PET-OMat-S (machine-learned potential) predicts that the Pd-In-Al compound Pd2InAl3 (Fmm2) has a volume of 17.6 Å³/atom.
LDA gives CuBiSbCl (P3m1) a mean electron effective mass of 0.29 m_e.